According to r²SCAN, Co5Ni2Sn6Sb (space group P6/mmm) (remark: the magnetic order is undecided) has a net spin moment of 0.00 μB/atom.
According to r²SCAN, Sr32Se31 (space group Pm-3m) has a net spin moment of 0.00 μB/atom.